Computed values

formula, system, functional, remark, optical dielectric constant ε_opt (E ∥ a), ε^∞_bb, c-axis electronic dielectric constant
Ruddlesden-Popper Sr5Ti4O13 with 2 Ti replaced by Zr per 2 formula units, "lowest arrangement found, stress-free, space group Cc, the ideal Ruddlesden-Popper cell's axes a ≤ b", DFT-LDA, the same calculation in PBEsol on the r2SCAN+rVV10 structure missed its lab check, 5.45, 5.45, 5.33
perovskite-type CaTiO3 in which strontium replaces 1 of the calcium atoms and zirconium replaces 1 of the titanium atoms in 8 formula units, "one quasi-random cell, stress-free, space group P1, pseudocubic axes a ≤ b ≤ c", DFT (PBEsol), the same calculation in PBEsol on the r2SCAN+rVV10 structure missed its lab check, 5.91, 5.87, 5.84
anatase-type TiO2–SiO2 superlattice with (100) stacking, "3 and 1 cation planes in turn, stress-free, space group Pmma, the ideal anatase cell's axes", DFT-LDA, the same calculation in PBEsol on the r2SCAN+rVV10 structure missed its lab check, 5.94, 6.13, 5.63
"TiO2 (anatase, 16 f.u.) with Ti partially replaced by 2 In and 1 Mo", "lowest arrangement found, stress-free, space group C2, the ideal anatase cell's axes a ≤ b", DFT (PBEsol), the same calculation in PBEsol on the r2SCAN+rVV10 structure missed its lab check, 6.42, 6.42, 5.94
anatase-type TiO2–GeO2 superlattice with (100) stacking, "2 and 2 cation planes in turn, stress-free, space group Pmna, the ideal anatase cell's axes", DFT-LDA, the same calculation in PBEsol on the r2SCAN+rVV10 structure missed its lab check, 5.22, 5.35, 5.21
rutile TiO2 with 2 In for Ti and 1 W for Ti in 16 formula units, "lowest arrangement found, stress-free, space group P1, the ideal rutile cell's axes a ≤ b", DFT-LDA, the same calculation in PBEsol on the r2SCAN+rVV10 structure missed its lab check; the rutile cell can't hold a distortion that may lower it, 6.79, 6.81, 7.86
Ge-doped rock-salt MgO with 2 Mg vacancies (2 Ge for Mg in 16 formula units), "lowest arrangement found, stress-free, space group P4mm, pseudocubic axes a ≤ b ≤ c", DFT (PBEsol), the same calculation in PBEsol on the r2SCAN+rVV10 structure missed its lab check, 3.39, 3.27, 3.27
8-formula-unit perovskite SrZrO3 cell containing 1 La and 1 Na in place of Sr atoms, "lowest arrangement found, stress-free, space group Pm, pseudocubic axes a ≤ b ≤ c", DFT-LDA, the same calculation in PBEsol on the r2SCAN+rVV10 structure missed its lab check, 4.66, 4.70, 4.69
"TiO2 (anatase, 12 f.u.) with Ti partially replaced by 4 Zn and 8 Sb", "lowest arrangement found, stress-free, space group Cm, the ideal anatase cell's axes a ≤ b", DFT (PBEsol), "the same calculation in PBEsol on the r2SCAN+rVV10 structure missed its lab check; the gap is narrow, which makes responses unsure", 4.70, 4.78, 4.55
Na-alloyed KTaO3 perovskite with 1 Na on the K sublattice per 8 formula units, "stress-free, space group Pm-3m, pseudocubic axes a ≤ b ≤ c", DFT (PBEsol), the same calculation in PBEsol on the r2SCAN+rVV10 structure missed its lab check, 5.43, 5.43, 5.43
PbTiO3 in its perovskite form, "(110) film at 0% biaxial strain, space group P1, pseudocubic axes a ≤ b", DFT-LDA, the same calculation in PBEsol on the r2SCAN+rVV10 structure missed its lab check, 7.82, 7.31, 7.63
rock-salt MgO with 1 Li on Mg sites and 1 F on O sites in a 16-formula-unit supercell, "lowest arrangement found, stress-free, space group I4mm, pseudocubic axes a ≤ b ≤ c", PBEsol on r2SCAN+rVV10 geometries, this method missed its lab check, 3.09, 3.09, 3.09